Crystal, Symmetry, Case, Theory, Remark, Si-29 contact hyperfine constant [MHz], Axial spin-dipolar term b of the ²⁹Si A-tensor (A∥ = a_iso + 2b) [MHz]
4H-CSi, "P63mc, hexagonal", "defect pair of a Ge dopant on a Si site and a vanadium dopant on a Si site, 4H polytype, charge 0, spin 1/2, on the hexagonal site of Si and the quasi-cubic site of Si, about Cs symmetry, nucleus: Si with 4 C at 1.86 to 1.89 Å, 3.13 Å from the atom with the most spin, mean of 2 alike", HSE06, the isotropic part lacks core polarization, -23.2, -1.62
Si, -, "Sn–Cr defect pair (Sn_{Si}–Cr_{i}), charge +1, spin 5/2, about C2v symmetry, nucleus: Si with 3 Si at 2.32 to 2.39 Å, 1 Cr at 2.51 Å and 1 Sn at 2.61 Å, 2.51 Å from the atom with the most spin, mean of 2 alike", r2SCAN on HSE06 geometries, the isotropic part lacks core polarization, 5.77, 1.03